| Compound | Space group | System | Functional | Remark | Result |
|---|---|---|---|---|---|
| α-cristobalite SiO$_2$(101) with a single-silanol density of 4.9 nm⁻² | - | band of the bend of OH bonded to Si (mixed with the motion of the slab's own bonds; Si-O stretch of OH bonded to Si; the lower in wavenumber of 2 such; 2 modes per cell) at the reacting site before the step O-HfCl3* + N2H4 → O-HfCl2(NHNH2)* + HCl (earlier: HfCl4 binds at O-H and loses Cl as HCl), cell area 1.6 nm² | GGA-PBEsol | such values missed their lab check in r2SCAN+rVV10; less sure, as it couples to atoms that were held | harmonic freq. (intensity-weighted avg.) 847 1/cm |
| amorphous phase of GeS$_2$ | - | reaction Ge-S + H2S → Ge-SH + H-S of one molecule with one Ge-S bond, for cleavage of one 2.14 Å bond selected for a low transition-state energy, where the attacked Ge has 3 S neighbors and the departing S has 2 Ge neighbors, with an Ge–S–Ge angle of 100° | PBE0-D3(BJ) on r2SCAN+rVV10 geometries | a learned potential made the glass | calculated E$_g$ (Γ point, unreacted cell without the molecule) 2.79 eV; calculated zone-center band gap of the supercell with the intact molecule next to the reaction site 3.06 eV |
| In-Ga-Zn oxide (amorphous, 3:2:1 metal atomic ratio) | - | Ga atom (bonded to 4 O at 1.82 to 1.85 Å), pristine structure from quench run 5 | r2SCAN with semicore states | such values missed their lab check; a learned potential made the glass | C_Q(⁷¹Ga) -8.1 MHz |
| monoclinic zirconium(IV) oxide | P2$_1$/c, monoclinic | $\mathrm{N_{O}}$-$\mathrm{Cl_{O}}$ complex, charge -1, spin 1/2, on the O site with 4 Zr at a mean 2.21 Å and the O site with 3 Zr at a mean 2.09 Å, about C1 symmetry, nucleus: Zr with 7 O at 2.04 to 2.31 Å, 3.27 Å from the atom with the most spin | PBEsol on HSE06 geometries | hardly checked against measurements for such a metal; the orbital term is left out, and may be large; the isotropic part lacks core polarization | ⁹¹Zr anisotropic hyperfine coupling constant b (A∥ = a + 2b) -0.94 MHz |